DFT results

crystal & space group & system & functional & remark & result \\
\hline
Zr6AlGaP & P-6 & - & LAK & doubtful: it includes the strain energy of another functional's geometry & enthalpy of formation -0.71 eV/atom \\
AgCu7 & Cmmm & neutral silver on the copper site (site 3 of 3), 32-atom cell, Cu-rich & PET-OMat-S (machine-learned potential) & - & formation energy -0.03 eV \\
Mg3Sc3Pd2Au & P-62m & (10-10) surface plane, 12.4 Å film & HSE12 & - & D(E) averaged from about 0.2 eV below to about 0.2 eV above E_F 0.598 states/eV per atom \\
SrCd2Ge2 & I4/mmm & (100) surface plane, 4.5 Å film & hybrid DFT (HSE06) & - & computed E_gap 0.00 eV \\
Cu4Zn3 & R-3 & Al substituting for Zn, 1 in 12 & DFT (r2SCAN) & - & ΔE_sub -0.42 eV \\
TaMo4Se10 & P1 & tungsten substituting for molybdenum (site 3 of 4), 1 in 8 & HSE06+D3(BJ) & - & D(E) averaged from about 0.4 eV below to about 0.4 eV above E_F 0.238 states/eV per atom \\
Hf2Au8Zn & Immm & (001) surface, 6.3 Å film & DFT (PBEsol) & - & surface formation energy 1.56 J/m2 \\
CoAl3 & Cmcm & neutral aluminum monovacancy (12-fold site), 24-atom cell, Co-rich & DFT-LDA & doubtful: it includes the strain energy of another functional's geometry & formation energy 1.48 eV \\